DFT results

formula; method; remark; result; experiment
Al0.75Ga0.25N/In0.125Al0.875N grown on Al0.875Ga0.125N(10−10); HSE06 + spin-orbit coupling; -; "electron barrier from the first layer into the second -0.370 eV; theoretical first layer's gap 4.96 eV; theoretical second layer's gap 4.58 eV"; -
In0.125Ga0.875As/In0.0625Al0.3125Ga0.625As grown on In0.125Al0.875As(001); HSE06 + spin-orbit coupling; -; "electron barrier from the first layer into the second 0.343 eV; hole barrier from the first layer into the second 0.175 eV; theoretical first layer's gap 1.02 eV; theoretical second layer's gap 1.54 eV"; -
Si0.75Ge0.25/silicon grown on Ge(001); HSE06 + spin-orbit coupling; -; "electron barrier from the first layer into the second -0.196 eV; hole barrier from the first layer into the second 0.127 eV; theoretical first layer's gap 0.537 eV; theoretical second layer's gap 0.469 eV"; "the interface of Si with Si0.75Ge0.25: conduction band offset 20 meV (Si0.75Ge0.25's edge is the higher, film, SiGe compressively strained on unstrained Si, type II, heavily doped, uncertainty at least 60 meV, X-ray photoelectron spectroscopy); the interface of Si0.75Ge0.25 with Si: valence band offset 0.13 eV (Si0.75Ge0.25's edge is the higher)"
indium arsenide/In0.75Al0.25As0.875P0.125 grown on InAs(001); HSE06 + spin-orbit coupling; -; "electron barrier from the first layer into the second 0.378 eV; hole barrier from the first layer into the second 0.0775 eV; theoretical first layer's gap 0.300 eV; theoretical second layer's gap 0.755 eV"; -
CdS0.125Te0.875/CdS0.125Se0.1875Te0.6875 grown on CdTe(110); HSE06 + spin-orbit coupling; -; "electron barrier from the first layer into the second -0.172 eV; hole barrier from the first layer into the second 0.0907 eV; theoretical first layer's gap 1.06 eV; theoretical second layer's gap 0.976 eV"; -
In0.6875Al0.3125P/In0.375Al0.625As0.125P0.875 on AlAs(001); HSE06 + spin-orbit coupling; -; "electron barrier from the first layer into the second -0.177 eV; hole barrier from the first layer into the second 0.138 eV; theoretical first layer's gap 2.13 eV; theoretical second layer's gap 2.09 eV"; -
germanium/Si0.71875Ge0.28125 grown on Si0.03Ge0.97(001); HSE06 + spin-orbit coupling; -; "electron barrier from the first layer into the second -0.536 eV; hole barrier from the first layer into the second 0.401 eV; theoretical first layer's gap 0.715 eV; theoretical second layer's gap 0.579 eV"; -
Si0.1875Ge0.8125/Si0.15625Ge0.84375 grown on Si0.625Ge0.375(001); HSE06 + spin-orbit coupling; -; "electron barrier from the first layer into the second 0.0149 eV; hole barrier from the first layer into the second -0.0331 eV; theoretical first layer's gap 0.753 eV; theoretical second layer's gap 0.735 eV"; -
AlAs0.5625Sb0.4375/GaAs0.375Sb0.625 grown on InP(001); HSE06 + spin-orbit coupling; -; "electron barrier from the first layer into the second -0.263 eV; hole barrier from the first layer into the second -0.641 eV; theoretical first layer's gap 1.55 eV; theoretical second layer's gap 0.648 eV"; -
In0.5Al0.5P/In0.5Ga0.5P grown on GaAs(001); HSE06 + spin-orbit coupling; -; "electron barrier from the first layer into the second 0.0129 eV; hole barrier from the first layer into the second -0.272 eV; theoretical first layer's gap 2.20 eV; theoretical second layer's gap 1.94 eV"; -
Mg0.25Zn0.75O/zinc oxide grown on Cd0.25Zn0.75O(0001); HSE06 + spin-orbit coupling; -; "electron barrier from the first layer into the second -0.375 eV; theoretical first layer's gap 3.04 eV; theoretical second layer's gap 2.47 eV"; -
gallium arsenide/Al0.5625Ga0.4375As grown on In0.125Al0.875As(001); HSE06 + spin-orbit coupling; -; "electron barrier from the first layer into the second 0.381 eV; hole barrier from the first layer into the second 0.341 eV; theoretical first layer's gap 1.14 eV; theoretical second layer's gap 1.86 eV"; -
indium arsenide/indium phosphide grown on InP(110); HSE06 + spin-orbit coupling; -; "electron barrier from the first layer into the second 0.396 eV; hole barrier from the first layer into the second 0.613 eV; theoretical first layer's gap 0.375 eV; theoretical second layer's gap 1.38 eV"; the interface of InP with InAs: conduction band offset 0.5 eV (InP's edge is the higher)
Al0.9375Ga0.0625N/In0.0625Al0.9375N on Al0.25Ga0.75N(10−10); HSE06 + spin-orbit coupling; -; "electron barrier from the first layer into the second -0.261 eV; theoretical first layer's gap 5.09 eV; theoretical second layer's gap 4.63 eV"; -
Al0.8125Ga0.1875As/ZnS0.3125Se0.6875 grown on Ge(110); HSE06 + spin-orbit coupling; this method failed a lab check: barrier for electrons; electron barrier from the first layer into the second -0.309 eV; -
In0.5625Ga0.4375As/In0.75Al0.25As0.875P0.125 grown on In0.625Al0.375As(001); HSE06 + spin-orbit coupling; -; "electron barrier from the first layer into the second 0.267 eV; hole barrier from the first layer into the second 0.176 eV; theoretical first layer's gap 0.540 eV; theoretical second layer's gap 0.983 eV"; -
GaAs0.6875Sb0.3125/GaAs0.875Sb0.125 grown on AlAs0.875Sb0.125(001); HSE06 + spin-orbit coupling; -; "electron barrier from the first layer into the second -0.126 eV; hole barrier from the first layer into the second 0.221 eV; theoretical first layer's gap 0.862 eV; theoretical second layer's gap 0.956 eV"; -
In0.875Ga0.125As/In0.8125Al0.1875As0.5625P0.4375 grown on InAs(001); HSE06 + spin-orbit coupling; -; "electron barrier from the first layer into the second 0.441 eV; hole barrier from the first layer into the second 0.179 eV; theoretical first layer's gap 0.256 eV; theoretical second layer's gap 0.877 eV"; -
Cd0.4375Mg0.5625S0.5Se0.5/In0.9375Al0.0625P grown on Cd0.625Mg0.375S(110); HSE06 + spin-orbit coupling; this method failed a lab check: barrier for electrons; electron barrier from the first layer into the second -0.0213 eV; -
In0.125Ga0.875As0.5625P0.4375/Al0.8125Ga0.1875As grown on AlAs0.9375P0.0625(001); HSE06 + spin-orbit coupling; -; "electron barrier from the first layer into the second 0.105 eV; hole barrier from the first layer into the second 0.311 eV; theoretical first layer's gap 1.56 eV; theoretical second layer's gap 1.97 eV"; -
β-AlGaO3/β-Al0.75In0.25GaO3 grown on β-Ga2O3(−201); a dielectric-dependent hybrid + spin-orbit coupling; -; "electron barrier from the first layer into the second -0.289 eV; theoretical first layer's gap 6.05 eV; theoretical second layer's gap 5.53 eV"; -
In0.5625Ga0.4375As0.6875Sb0.3125/In0.25Al0.5Ga0.25As0.1875Sb0.8125 grown on In0.6875Ga0.3125As(001); HSE06 + spin-orbit coupling; -; "electron barrier from the first layer into the second 0.947 eV; hole barrier from the first layer into the second -0.123 eV; theoretical first layer's gap 0.307 eV; theoretical second layer's gap 1.13 eV"; -
In0.6875Al0.0625Ga0.25P0.625Sb0.375/In0.625Al0.125Ga0.25As grown on InAs0.6875P0.3125(001); HSE06 + spin-orbit coupling; -; "electron barrier from the first layer into the second -0.343 eV; hole barrier from the first layer into the second 0.185 eV; theoretical first layer's gap 0.697 eV; theoretical second layer's gap 0.539 eV"; -
Al0.875Ga0.125As0.3125P0.6875/Al0.75Ga0.25P on AlAs0.125P0.875(110); HSE06 + spin-orbit coupling; -; "electron barrier from the first layer into the second 0.0294 eV; hole barrier from the first layer into the second 0.163 eV; theoretical first layer's gap 2.03 eV; theoretical second layer's gap 2.22 eV"; -
GaAs0.625P0.375/Al0.1875Ga0.8125As0.75P0.25 grown on GaAs(001); HSE06 + spin-orbit coupling; -; "electron barrier from the first layer into the second 0.0513 eV; hole barrier from the first layer into the second 0.0747 eV; theoretical first layer's gap 1.61 eV; theoretical second layer's gap 1.73 eV"; -
AlAs0.1875Sb0.8125/Al0.125Ga0.875Sb on GaSb(001); HSE06 + spin-orbit coupling; -; "electron barrier from the first layer into the second -0.244 eV; hole barrier from the first layer into the second -0.481 eV; theoretical first layer's gap 1.44 eV; theoretical second layer's gap 0.716 eV"; -
GaAs0.625Sb0.375/GaAs0.75Sb0.25 grown on InP(001); HSE06 + spin-orbit coupling; -; "electron barrier from the first layer into the second -0.0894 eV; hole barrier from the first layer into the second 0.0528 eV; theoretical first layer's gap 0.637 eV; theoretical second layer's gap 0.600 eV"; -
In0.875Al0.125As/In0.75Al0.25As grown on In0.75Al0.25As(001); HSE06 + spin-orbit coupling; -; "electron barrier from the first layer into the second 0.165 eV; hole barrier from the first layer into the second 0.105 eV; theoretical first layer's gap 0.581 eV; theoretical second layer's gap 0.851 eV"; -
Al0.375Ga0.625N/In0.125Al0.875N grown on In0.125Al0.875N(0001); HSE06 + spin-orbit coupling; -; "electron barrier from the first layer into the second 0.193 eV; theoretical first layer's gap 4.01 eV; theoretical second layer's gap 4.40 eV"; -
sodium tantalate/potassium tantalate grown on K0.5Ag0.5TaO3(001); a dielectric-dependent hybrid + spin-orbit coupling; this method failed a lab check: barrier for electrons; electron barrier from the first layer into the second -0.368 eV; -
GaAs0.25Sb0.75/Al0.4375Ga0.5625Sb grown on In0.1875Ga0.8125Sb(001); HSE06 + spin-orbit coupling; -; "electron barrier from the first layer into the second 0.681 eV; hole barrier from the first layer into the second 0.205 eV; theoretical first layer's gap 0.146 eV; theoretical second layer's gap 1.03 eV"; -
β-AlIn0.25Ga0.75O3/β-Al1.5In0.25Ga0.25O3 grown on β-Al1.25Ga0.75O3(001); a dielectric-dependent hybrid + spin-orbit coupling; -; "electron barrier from the first layer into the second 0.398 eV; theoretical first layer's gap 5.86 eV; theoretical second layer's gap 6.40 eV"; -